Computed values

- MnPSe₃ [R3̄]: HSEsol (remark: in its own antiferromagnetic order) net spin moment 0.0 μB per atom